First-principles data

When 2H-stacked MoSe2 (P63/mmc) in which bromine substitutes for 1.56% of the selenium atoms (impurity density 5.0×10²⁰ cm⁻³) (layered bulk crystal, periodically repeated neutral dopants, lattice parameters fixed at the undoped r2SCAN+rVV10 values) is calculated with r²SCAN on r²SCAN+rVV10 geometries (remark: the same calculation in HSE06 missed its lab check), the spin–orbit coupling (SOC) correction to the optical mass for rigid-band filling of the pure host to the same electron density is -1 %. When Sb-doped Si (Fd-3m, 3.12 at.% substitutional Sb, 1.5×10²¹ cm⁻³) (neutral dopants in a periodic supercell, undoped r2SCAN lattice parameters) is calculated with r2SCAN meta-GGA (remark: the same calculation in HSE06 missed its lab check), the spin–orbit coupling (SOC) correction to the optical mass for rigid-band filling of the pure host to the same electron density is 0.0 %. When the β polymorph of Ga2O3 (C2/m) with 6.3×10²⁰ zirconium atoms per cm³ in place of 1.67% of its gallium atoms (periodic array of neutral dopants, site beside 6 O, at the undoped r2SCAN lattice) is calculated with r2SCAN meta-GGA (remark: the same calculation in HSE06 missed its lab check), the spin–orbit coupling (SOC) correction to the optical mass for rigid-band filling of the pure host to the same electron density is 0.0 %. We ran r2SCAN meta-GGA on Hf-doped β-Ga2O3 (C2/m, 8.33% of Ga sites substituted, 3.2×10²¹ cm⁻³) (periodic array of neutral dopants, site beside 6 O, at the undoped r2SCAN lattice) (remark: the same calculation in HSE06 missed its lab check) and found that its spin–orbit coupling (SOC) correction to the optical mass for rigid-band filling of the pure host to the same electron density is 0.0 %. We ran r2SCAN meta-GGA on In2O3:Si (Ia-3, [Si] = 9.5×10²⁰ cm⁻³, 3.12% of In sites) (periodic array of neutral dopants, site beside 6 O, at the undoped r2SCAN lattice, site symmetry -3) (remark: the same calculation in HSE06 missed its lab check; another form is close in energy, and other methods may prefer it) and found that its spin–orbit coupling (SOC) correction to the optical mass for rigid-band filling of the pure host to the same electron density is 0.0 %. We ran r2SCAN meta-GGA on GaN (P63mc) with Se on 1.39% of the N sites (6.1×10²⁰ cm⁻³) (periodic array of neutral dopants, at the undoped r2SCAN lattice) (remark: the same calculation in HSE06 missed its lab check) and found that its spin–orbit coupling (SOC) correction to the optical mass for rigid-band filling of the pure host to the same electron density is 0.0 %. When GaAs (space group F-43m) doped with Ge to 1.4×10²¹ cm⁻³ (6.25% substitution of As) (neutral dopants in a periodic supercell, undoped r2SCAN lattice parameters) is calculated with r2SCAN meta-GGA (remark: the same calculation in HSE06 missed its lab check), the change in m_opt with SOC relative to without SOC (undoped host, RBA, matched hole density) is 17 %. We ran r²SCAN on r²SCAN+rVV10 geometries on 2H-stacked MoS2 (P63/mmc) in which vanadium substitutes for 4.17% of the molybdenum atoms (impurity density 7.7×10²⁰ cm⁻³) (layered bulk crystal, periodically repeated neutral dopants, lattice parameters fixed at the undoped r2SCAN+rVV10 values) (remark: the same calculation in HSE06 missed its lab check) and found that its change in m_opt with SOC relative to without SOC (undoped host, RBA, matched hole density) is 0.0 %. When tetragonal SnO2 (P42/mnm) with 4.17% of the Sn atoms replaced by Nb (1.1×10²¹ cm⁻³) (neutral dopants in a periodic supercell, undoped r2SCAN lattice parameters) is calculated with r2SCAN meta-GGA (remark: the same calculation in HSE06 missed its lab check; dopant states pin the Fermi level, so the carrier count is an estimate), the spin–orbit coupling (SOC) correction to the optical mass for rigid-band filling of the pure host to the same electron density is 0.0 %. We ran r2SCAN meta-GGA on In2O3 (Ia-3) with Ge on 3.12% of the In sites (9.5×10²⁰ cm⁻³) (periodic array of neutral dopants, site beside 6 O, at the undoped r2SCAN lattice, site symmetry -3) (remark: the same calculation in HSE06 missed its lab check; another form is close in energy, and other methods may prefer it) and found that its spin–orbit coupling (SOC) correction to the optical mass for rigid-band filling of the pure host to the same electron density is 0.0 %. When S-doped InAs (F-43m, 6.6×10²⁰ cm⁻³, 3.7% of As sites substituted) (periodically repeated neutral impurities, r2SCAN+rVV10 lattice of the pure host) is calculated with r2SCAN meta-GGA (remark: the same calculation in HSE06 missed its lab check), the spin–orbit coupling (SOC) correction to the optical mass for rigid-band filling of the pure host to the same electron density is 0.0 %. We ran r2SCAN meta-GGA on SnO2 (P42/mnm) with Sb on 3.12% of the Sn sites (8.6×10²⁰ cm⁻³) (periodic array of neutral dopants, at the undoped r2SCAN lattice) (remark: the same calculation in HSE06 missed its lab check) and found that its spin–orbit coupling (SOC) correction to the optical mass for rigid-band filling of the pure host to the same electron density is 0.0 %. When Zn-substituted GaN (P63mc, Ga-site dopant fraction 6.25%, dopant concentration 2.7×10²¹ cm⁻³) (neutral dopants in a periodic supercell, undoped r2SCAN lattice parameters) is calculated with r2SCAN meta-GGA (remark: the same calculation in HSE06 missed its lab check), the change in m_opt with SOC relative to without SOC (undoped host, RBA, matched hole density) is 0.0 %. We ran r2SCAN meta-GGA on SnO2:F (P42/mnm, 1.04% of O sites, [F] = 5.7×10²⁰ cm⁻³) (neutral dopants in a periodic supercell, undoped r2SCAN lattice parameters) (remark: the same calculation in HSE06 missed its lab check) and found that its spin–orbit coupling (SOC) correction to the optical mass for rigid-band filling of the pure host to the same electron density is 0.0 %. When heavily bismuth-doped 3C-SiC (F-43m) with 1.56% carbon-site substitution (7.6×10²⁰ cm⁻³) (neutral dopants in a periodic supercell, undoped r2SCAN lattice parameters) is calculated with r2SCAN meta-GGA (remark: the same calculation in HSE06 missed its lab check), the spin–orbit coupling (SOC) correction to the optical mass for rigid-band filling of the pure host to the same electron density is 0.0 %. We ran r2SCAN meta-GGA on Bi-doped SiGe (F-43m, 3.7×10²⁰ cm⁻³, 1.56% of Si sites substituted) (ordered alloy, periodically repeated neutral dopants, lattice constants fixed at the undoped r2SCAN values) (remark: the same calculation in HSE06 missed its lab check) and found that its spin–orbit coupling (SOC) correction to the optical mass for rigid-band filling of the pure host to the same electron density is 0.0 %.